Calculated properties

| crystal | space group | theory | result |
|---|---|---|---|
| orthorhombic Ba$_2$TeSe | Pmmn, orthorhombic | r2SCAN+rVV10 | energy above the ground-state hull 16 meV per atom; cohesive energy per atom 4.65 eV per atom; volumetric mass density 5.05 g cm⁻³; DFT+SOC formation energy -2.235 eV per atom |
| P-AuBr | - | r2SCAN+rVV10 | Pugh ratio (K/G) 2.49; longitudinal sound velocity 1.95 km/s; transverse wave speed c$_T$ 1.00 km/s; Debye sound velocity v$_D$ 1.12 km/s; T$_D$ 111 K; amorphous limit of the lattice thermal conductivity 0.24 W/(m·K) |